optB86b-vdW on r²SCAN geometries predicts that a Ru-on-Ta substitution (Ru<sub>Ta</sub>) in TaN (P-6m2) (remark: not checked against measurements) has a defect formation energy of dissolved Ru, chemical potentials fixed by bulk Ru and bulk Ta of 3.81 eV.

RPBE on r²SCAN geometries predicts that a Ta-on-Ti substitution (Ta<sub>Ti</sub>) in TiN (Fm-3m) (remark: not checked against measurements) has a defect formation energy of dissolved Ta, chemical potentials fixed by bulk Ta and bulk Ti of 1.47 eV.

rev-vdW-DF2 on r²SCAN+rVV10 geometries predicts that one H2 molecule in low-density amorphous SiO<sub>2</sub> network (energetically preferred site in one glass model, centered 3.11 Å from the nearest atom of the unperturbed network, closest approach H–O at 2.87 Å) (remark: not checked against measurements; the glass is a bond-switching model) has an incorporation energy E<sub>inc</sub> (free-gas reference, negative means bound) of -0.13 eV.

PBEsol on r²SCAN geometries gives an extra La atom in amorphous Ta4N5 (relaxed from the largest voids, mean over sites) (remark: not checked against measurements; a learned potential made the glass; the glass settled further at some sites) a dissolution energy relative to bulk La of -1.48 eV.

r2SCAN gives Zr on Al's site in CuAl2 (I4/mcm) (rich limits set by the pure elements or spontaneous vacancies, ignoring other compounds) (remark: not checked against measurements) a solution energy of Zr under Cu-rich conditions, relative to bulk Zr of -0.96 eV and a solution energy of Zr under Al-rich conditions, relative to bulk Zr of -0.72 eV.

PBEsol on r²SCAN geometries gives an Cs atom dissolved interstitially in amorphous Al<sub>2</sub>O<sub>3</sub> (defect charge +1, E<sub>F</sub> at mid-gap, mean over cells (lowest-energy site in each)) (remark: not checked against measurements; a learned potential made the glass; the glass settled further in some cells) a dissolution energy relative to bulk Cs of -0.58 eV and an E<sub>sol</sub> vs. isolated Cs atom of -1.35 eV.

PBEsol on r²SCAN geometries gives a Pd-on-Ti substitution (Pd<sub>Ti</sub>) in TiSi<sub>2</sub> (Fddd) (chemical potentials bounded by the elemental phases or spontaneous vacancy formation, competing compounds not considered) (remark: not checked against measurements) a solution energy of Pd under Ti-rich conditions, relative to bulk Pd of 1.50 eV and a solution energy of Pd under Si-rich conditions, relative to bulk Pd of -0.51 eV.

r²SCAN+rVV10 gives one He atom in porous carbon-doped oxide (SiCOH) with a methyl-to-silicon ratio of 2:3 (Si<sub>27</sub>C<sub>18</sub>O<sub>45</sub>H<sub>54</sub> supercell) (energetically preferred site in one glass model, centered 2.83 Å from the nearest atom of the unperturbed network, closest approach He–H at 2.83 Å) (remark: not checked against measurements; the glass is a bond-switching model) an incorporation energy E<sub>inc</sub> (free-gas reference, negative means bound) of -0.03 eV and a ZPE correction to E<sub>sol</sub> of 0.02 eV.

r2SCAN gives one I atom captured by the Al monovacancy in ScAl<sub>3</sub> (Pm-3m) (I coordinated by 4 Sc and 8 Al, vacancy formation energy included, I referenced to I2 gas and removed Al to elemental Al) (remark: not checked against measurements) an energy of solution ΔE<sub>sol</sub> (ZPE not included) of 3.09 eV and a dissolution energy including zero-point vibrational energy of 3.10 eV.

r2SCAN gives an P atom dissolved interstitially in amorphous Ti<sub>42</sub>C<sub>17</sub>N<sub>41</sub> (relaxed from the largest voids, site-averaged) (remark: not checked against measurements; a learned potential made the glass) a dissolution energy relative to bulk P of 0.42 eV.

PBEsol on r²SCAN geometries predicts that a Ru-on-Nb substitution (Ru<sub>Nb</sub>) in NbB<sub>2</sub> (P6/mmm) (remark: not checked against measurements) has a defect formation energy of dissolved Ru, chemical potentials fixed by bulk Ru and bulk Nb of 2.60 eV.

r2SCAN gives Mn on Ru's site in RuAl (Pm-3m) (remark: not checked against measurements) a defect formation energy of dissolved Mn, chemical potentials fixed by bulk Mn and bulk Ru of 0.00 eV.